Calculated properties

In2GaP2As (P-3m1), (11-20) surface, 9.5 Å film | PBEsol | WF: 4.86 eV
La3Ti2N6 (I4/mmm), (101) surface, 3.9 Å film | LDA | WF: 4.40 eV
La₂Pd₂Sn, (100)-oriented slab, ~12 Å thick, indexed on the ordered crystal's axes, outermost La replaced by Y | HSE06 | WF: 3.11 eV
LaAuAgGe₂(100) (I-4m2), slab thickness = 6.5 Å | r2SCAN | WF: 3.94 eV
MgPt₅Pd₂(100) (I4/mmm), slab thickness = 5.8 Å | PBEsol | WF: 5.22 eV
MgGa₂Al₂(100) (I4/mmm), slab thickness = 6.2 Å | PBEsol (remark: doubtful) | WF: 4.41 eV
ScHf₅C₆, (010)-oriented slab, roughly 10 Å in thickness, a {110} face of the cubic parent, outermost hafnium substituted with zirconium | r2SCAN | WF: 3.40 eV
Ca₂Pd₆Sn(0001) (P-3m1), slab thickness = 11.9 Å | r2SCAN | WF: 4.51 eV